AuITe2 (space group Pmma), +3% biaxial strain in the (010) plane, other dimensions held; MACE-MPA-0 (machine-learned potential); energy relative to the unstrained cell 7.490 meV/atom; mean in-plane stress, positive in tension 1.098 GPa
Cd2SnZnO4 (space group Amm2), at 8 GPa; r²SCAN+D3(BJ); calculated band gap 0.28 eV
C4Co4SrY (space group F222), -3% biaxial strain in the (001) plane; PBEsol; longest distance from C to its first shell of neighbours 1.951 Å; strain normal to the (001) plane 3.391 %
Al2InN5Sc2 (space group I4/mmm), +2% uniaxial strain along [001]; r²SCAN; mean electron effective mass 0.32 m_e